Q: What does vdW-DF2 give for an aluminum substitutional on cobalt (next to 6 Co and 6 Ni) in tetragonal Co5Ni3 in I-4m2 (1 of 20 replaced)?
A: The density of states within about 0.4 eV of the Fermi energy is 1.149 states/eV per atom, the degree of spin polarisation around E_F is -54.83 %, the M_tot per cell is 35.67 Bohr magnetons and the maximum site-projected spin moment is 1.620 Bohr magnetons.

Task: estimate the HSE06 hybrid DFT result for a lead substitutional on titanium in tetragonal ScHf2Zr4Ti in P4/mmm (1 of 4 replaced).
Answer: density of states within about 0.4 eV of the Fermi energy 1.038 states/eV per atom

Task: estimate the r2SCAN meta-GGA result for Ag substituting for Rh in YbRh2 in Fd-3m (1 in 16) (remark: 4f moments left out).
Answer: density of states within about 0.4 eV of the Fermi energy 0.821 states/eV per atom, M_tot per cell 0.001 Bohr magnetons and maximum site-projected spin moment 0.000 Bohr magnetons

Task: estimate the LAK result for tetragonal Ti2MnRh2CoAl2 in P-4m2 (remark: doubtful: the average over energy may be far from the value at the Fermi level itself, and can even change the other way).
Answer: density of states within about 0.4 eV of the Fermi energy 0.318 states/eV per atom

Task: estimate the r2SCAN meta-GGA result for cubic TiFeNiAl in F-43m.
Answer: density of states within about 0.4 eV of the Fermi energy 0.442 states/eV per atom, degree of spin polarisation around E_F 53.41 % and maximum site-projected spin moment 1.178 Bohr magnetons

Task: estimate the rMS-RPBEl result for a molybdenum substitutional on zirconium (site 4 of 4) in tetragonal ZrTiN2 in P4mm (doped with 12.5% molybdenum).
Answer: density of states within about 0.4 eV of the Fermi energy 0.417 states/eV per atom

Task: estimate the OFR2 result for Ag3BiSe4 in Pmn21.
Answer: density of states within about 0.4 eV of the Fermi energy 0.578 states/eV per atom

Q: What does r2SCAN+SOC give for a neutral vacant palladium site (next to 2 Au, 8 Pd and 2 Pt) in tetragonal PtPd6Au in P4/mmm (32 atoms per supercell)?
A: The density of states within about 0.4 eV of the Fermi energy is 1.399 states/eV per atom.

Task: estimate the r2SCAN+SOC result for a neutral vacant silver site (site 3 of 4) in triclinic Pt3Ag2 in P1 (30 atoms per supercell).
Answer: density of states within about 0.4 eV of the Fermi energy 0.824 states/eV per atom

Task: estimate the BEEF-vdW result for rhombohedral Sn3Ge11 in R3m.
Answer: density of states within about 0.4 eV of the Fermi energy 0.065 states/eV per atom

Task: estimate the rev-vdW-DF2 result for MgPt6Sn in P4/mmm.
Answer: density of states within about 0.4 eV of the Fermi energy 0.622 states/eV per atom

Q: What does mBEEF give for cubic NaCd15O16 in Im-3m?
A: The density of states within about 0.4 eV of the Fermi energy is 0.464 states/eV per atom.

Task: estimate the r2SCAN meta-GGA result for a palladium substitutional on platinum (site 1 of 5) in tetragonal Pt12InSn3 in P4/mmm (1 of 24 replaced).
Answer: density of states within about 0.4 eV of the Fermi energy 0.417 states/eV per atom

Task: estimate the SG4 result for tetragonal Mg2Rh5B2Ge in P4/mbm.
Answer: density of states within about 0.4 eV of the Fermi energy 0.230 states/eV per atom

Q: What does MS1 give for NpFe4Al8 in I4/mmm (remark: doubtful)?
A: The density of states within about 0.4 eV of the Fermi energy is 0.808 states/eV per atom, the degree of spin polarisation around E_F is -61.66 % and the maximum site-projected spin moment is 3.700 Bohr magnetons.

Task: estimate the DFT-LDA result for a bismuth substitutional on silicon (4-fold site) in orthorhombic SnSi3CGe3 in Amm2 (1 of 12 replaced).
Answer: density of states within about 0.4 eV of the Fermi energy 0.275 states/eV per atom

Q: What does HSEsol give for Ge substituting for C (site 2 of 3) in Zr4Ta2C5 in C2/m (1 in 15)?
A: The density of states within about 0.4 eV of the Fermi energy is 0.239 states/eV per atom.

Task: estimate the r2SCAN meta-GGA result for a manganese substitutional on cobalt in tetragonal CoAgAl2 in I-4m2 (1 of 9 replaced).
Answer: density of states within about 0.4 eV of the Fermi energy 0.407 states/eV per atom, degree of spin polarisation around E_F -10.23 %, M_tot per cell 3.507 Bohr magnetons and maximum site-projected spin moment 3.228 Bohr magnetons

Q: What does DFT (PBEsol) give for a tin substitutional on gallium (14-fold site) in tetragonal CrCo4Ga3 in P4/mmm (doped with 16.7% tin)?
A: The density of states within about 0.4 eV of the Fermi energy is 0.699 states/eV per atom, the M_tot per cell is 7.767 Bohr magnetons and the maximum site-projected spin moment is 1.525 Bohr magnetons.

Task: estimate the DFT (PBEsol) result for orthorhombic Ru5Ni5IrCo in Imm2.
Answer: density of states within about 0.4 eV of the Fermi energy 1.384 states/eV per atom, degree of spin polarisation around E_F -8.21 %, maximum site-projected spin moment 1.436 Bohr magnetons and energy of mixing ΔE_mix (reference states: Ru5Ir6Co and Ru5Ni6Co, both in space group Immm) 4.828 meV per atom

Q: What does DFT (PBEsol) give for Ti6Al2N in P-3m1?
A: The density of states within about 0.4 eV of the Fermi energy is 0.990 states/eV per atom.

Q: What does DFT (PBEsol) give for a phosphorus substitutional on nitrogen (site 2 of 2) in hexagonal Hf4InN3 in P63/mmc (1 of 18 replaced)?
A: The density of states within about 0.4 eV of the Fermi energy is 0.252 states/eV per atom.

Task: estimate the HISS result for In4N2PAs in P3m1.
Answer: density of states within about 0.4 eV of the Fermi energy 0.060 states/eV per atom

Task: estimate the HSE06 hybrid DFT result for triclinic In4AsSb3 in P-1.
Answer: density of states within about 0.4 eV of the Fermi energy 0.473 states/eV per atom